DFT results

TASK on r2SCAN geometries run on InAs (F-43m) at 6.25% Ca occupancy of the In site (1.1×10²¹ Ca atoms per cm³), neutral dopants in a periodic supercell, lattice constants fixed at the undoped r2SCAN+rVV10 values, without SOC (remark: not checked against measurements) finished: height of the valence-band maximum (VBM) above the Fermi energy = 0.231 eV, height of the conduction-band minimum (CBM) above the Fermi energy = 1.154 eV
HSE06 on r2SCAN geometries run on Mg-substituted InAlP2 (P-4m2, 12.5% of the In sublattice, dopant concentration 1.4×10²¹ cm⁻³), ordered alloy phase, periodic dopants in the neutral charge state, undoped r2SCAN lattice vectors, spin-orbit effects omitted (remark: not checked against measurements) finished: energy of the VBM above the Fermi level for the undoped host at the same hole concentration, assuming rigid bands = 0.306 eV, N(EF) of the undoped host with rigid bands at the same hole concentration = 9e+21 per eV per cm³